Simulation summary

A neutral Zn vacancy (site 3 of 4) in AgCu4Zn8 (C2/m) (26-atom cell, from the pure elements) was studied in DFT (PBEsol) (remark: doubtful), where its defect formation energy equals 1.25 eV. Within DFT (r2SCAN), ordered AgZnIn0.25Ga0.75 (P3m1) is found to have an energy of formation of 0.06 eV/atom. the magnesium phosphide MgP2 (P43212) was studied in DFT (r2SCAN), where its lattice constant a equals 5.310 Å and its lattice constant c equals 19.64 Å. the rubidium sodium gold antimonide Rb3Na2AuSb2 (R-3m) was studied in HISS, where its calculated band gap equals 1.58 eV. Neutral Va_Zr in zirconium molybdenum boride Zr2MoB6 (P6/mmm) (relative to the pure elements, supercell of 27 atoms) was studied in PET-OMat-S (machine-learned potential), where its defect formation energy equals 3.87 eV. Sb_Cd (site 2 of 2) in cadmium mercury zinc selenide Cd2HgZn3Se6 (P3m1) (25% Sb doping) was studied in r2SCAN+D3(BJ) (remark: doubtful), where its net spin moment of the cell equals 0.494 μB and its largest spin moment on one atom equals 0.099 μB. Within PET-MAD-S 1.6 (machine-learned potential), YAg3Pd8Bi4 intermetallic (I4/mmm) (remark: doubtful: it relaxed to a cell whose proportions differ from the given one's by over 8%) is found to have a shear modulus (Hill average) of 19.81 GPa, a Young's modulus (Hill average) of 56.00 GPa, a highest zone-centre vibration of the computed cell of 174.9 cm⁻¹, an energy of mixing from YPd2Bi and AgPd2Bi in the P4/mmm structure of 3.048 meV/atom, a Poisson's ratio (Hill average) of 0.413 and a longitudinal speed of sound in a polycrystal of 3.430 km/s. A neutral vanadium antisite on the manganese site in a sheet of vanadium manganese telluride VMn3Te8 (relative to the pure elements, supercell of 36 atoms) was studied in r2SCAN+rVV10 (remark: doubtful: it includes the strain energy of another functional's geometry), where its defect formation energy equals -0.24 eV. A neutral Sn interstitial in GeSi6C6Sn (Cm) (28-atom cell) was studied in BEEF-vdW, where its density of states within about 0.4 eV of the Fermi level equals 0.153 states/eV per atom. Within SG4, the (11-20) surface plane of titanium tantalum niobium carbide Ti2TaNbC3 (R3m) (7.7 Å thick film) (remark: doubtful: it includes the strain energy of another functional's geometry) is found to have a surface energy of 3.50 J/m2. A (010)-oriented film of cobalt germanide Co2Ge3 (~10 Å thick) was studied in DFT (PBEsol), where its density of states within about 0.2 eV of the Fermi level equals 0.450 states/eV per atom. The (001) surface of Pt2AuAg8 (C2/m) (6.1 Å film) was studied in DFT (PBEsol), where its surface energy equals 1.62 J/m2.